| formula | space group | functional | position of the reflectivity dip [nm] | reflectivity at the dip [%] |
|---|---|---|---|---|
| tetragonal CuMgCa₂Ba | P4/mmm, No. 123 | r2SCAN meta-GGA | 400 | 40 |